Formula; Symmetry; Case; Functional; Result; experiment
MgHg4STe4; Imm2; under uniaxial strain of -2% in the [001] direction; r2SCAN meta-GGA; "a-axis length 4.585 Å; unit-cell parameter b 4.612 Å; c 30.89 Å; density ρ 6.961 g/cm³; avg. NN distance rNN 2.739 Å; minimum distance from Hg to its nearest neighbors 2.653 Å"; -
CoNiAgIr; Pmm2; -0.5% uniaxial strain along [010]; r2SCAN meta-GGA; "a-axis length 2.714 Å; unit-cell parameter b 4.195 Å; c 4.802 Å; density ρ 12.69 g/cm³; avg. NN distance rNN 2.546 Å; minimum distance from Ni to its nearest neighbors 2.476 Å"; -
In2Ga2S5Se; C2; under uniaxial strain of -1.5% in the [100] direction; HSE06 hybrid DFT; "a-axis length 11.00 Å; unit-cell parameter b 6.483 Å; c 6.885 Å; density ρ 4.912 g/cm³; avg. NN distance rNN 2.473 Å; minimum distance from In to its nearest neighbors 2.511 Å"; -
wurtzite ZnTe; P63mc; -; r2SCAN meta-GGA; "a-axis length 4.313 Å; c 7.096 Å; density ρ 5.606 g/cm³; avg. NN distance rNN 2.647 Å; minimum distance from Te to its nearest neighbors 2.647 Å; maximum distance from Te to its first-shell neighbors 2.651 Å"; "a = 4.31, c = 7.09 Å (hexagonal high-temperature form, high-temperature form, above 430 C); ZnTe (cubic, F-43m): density = 5.72 g/cm³ (298 K)"